Calculated properties

When GeSiS4 (I-4) (-1% biaxial strain in the (001) plane) is calculated with DFT (PBEsol), the hole effective mass (harmonic mean over directions) is 1.088 m_e, the E_strained − E_unstrained is 0.327 meV atom⁻¹ and the mean biaxial stress (tension positive) is -0.176 GPa.

We ran r2SCAN meta-GGA on HfTi₅C₃N₃ (Cm, #8) (+3.6% biaxial strain in the (100) plane) and found that its density of states N(E) averaged over approximately E_F ± 0.4 eV is 0.313 states/eV per atom, its E_strained − E_unstrained is 44.87 meV atom⁻¹ and its mean biaxial stress (tension positive) is 18.00 GPa.